First-principles data

r2SCAN+U gives the (0001) surface of TbCrTeO6 (P-31c) a γ_surf of 1.5 J/m^2.